Computed values

1. zirconium nickel boride (ZrNi₅B₂) (space group #71), (010)-oriented surface, 15.2 Å film: HSE WF 4.1 eV